Simulation summary

With r2SCAN, we obtain for Ta2B (I4/mcm) a spin polarization of the current (negative for minority spin) of 0.00 %, a smallest principal plasma frequency of 3.69 eV, an intraband plasma frequency maximised over crystal directions of 6.03 eV, a ρ0λ of 12.4 10⁻¹⁶ Ω m², a resistivity times electron mean free path along the axis where the product is smallest of 7.6 10⁻¹⁶ Ω m² and a ρ × λ (worst-case axis) of 18.2 10⁻¹⁶ Ω m².